DFT results

compound; symmetry; functional; result
Ni5Rh4V4; No. 87; DFT-r2SCAN; "V 3d electron count per atom (filled states) 3.8; vanadium 3d band centre (filled states only, Fermi level at zero) -2.67 eV; Ni 3d electron count per atom (filled states) 8.8; nickel 3d band centre (filled states only, Fermi level at zero) -2.34 eV; Rh 4d electron count per atom (filled states) 8.2; rhodium 4d band centre (filled states only, Fermi level at zero) -3.37 eV"
YPd4CuZn2; R-3m; DFT-r2SCAN; "Y 4d electron count per atom (filled states) 2.1; yttrium 4d band centre (filled states only, Fermi level at zero) -2.81 eV; Pd 4d electron count per atom (filled states) 9.5; palladium 4d band centre (filled states only, Fermi level at zero) -3.24 eV; Cu 3d electron count per atom (filled states) 9.8; copper 3d band centre (filled states only, Fermi level at zero) -2.50 eV"
Ba2IrTaO6; Fm-3m; DFT-r2SCAN; "Ba 5p electron count per atom (filled states) 5.9; normalized first moment of the occupied Ba 5p projected density of states about the VBM -12.14 eV; Ir 5d electron count per atom (filled states) 7.0; normalized first moment of the occupied Ir 5d projected density of states about the VBM -2.75 eV; Ta 5d electron count per atom (filled states) 2.5; normalized first moment of the occupied Ta 5d projected density of states about the VBM -5.30 eV"
O8P2SrZr; No. 2; DFT-r2SCAN; "Zr 4d electron count per atom (filled states) 1.7; normalized first moment of the occupied Zr 4d projected density of states about the VBM -3.95 eV; P 3p electron count per atom (filled states) 1.0; normalized first moment of the occupied P 3p projected density of states about the VBM -4.82 eV; O 2p electron count per atom (filled states) 5.0; normalized first moment of the occupied O 2p projected density of states about the VBM -2.57 eV"
BaSrH2Se; Cmcm; DFT-r2SCAN; "Ba 5p electron count per atom (filled states) 6.0; normalized first moment of the occupied Ba 5p projected density of states about the VBM -12.02 eV; H 1s electron count per atom (filled states) 1.6; normalized first moment of the occupied H 1s projected density of states about the VBM -1.11 eV; Se 4p electron count per atom (filled states) 5.5; normalized first moment of the occupied Se 4p projected density of states about the VBM -1.18 eV"
SrBiSb; P21/m; r2SCAN+rVV10; "Sb 5p electron count per atom (filled states) 3.9; antimony 5p band centre (filled states only, Fermi level at zero) -2.90 eV"
C6H12CuN2O8; No. 43; r2SCAN+rVV10; "C 2p electron count per atom (filled states) 2.2; normalized first moment of the occupied C 2p projected density of states about the VBM -6.20 eV; O 2p electron count per atom (filled states) 4.7; normalized first moment of the occupied O 2p projected density of states about the VBM -4.01 eV"
BaN4ZnZr2; No. 63; DFT-r2SCAN; "Ba 5p electron count per atom (filled states) 5.9; normalized first moment of the occupied Ba 5p projected density of states about the VBM -11.82 eV; Zn 3d electron count per atom (filled states) 9.9; normalized first moment of the occupied Zn 3d projected density of states about the VBM -6.46 eV; Zr 4d electron count per atom (filled states) 2.1; normalized first moment of the occupied Zr 4d projected density of states about the VBM -3.03 eV"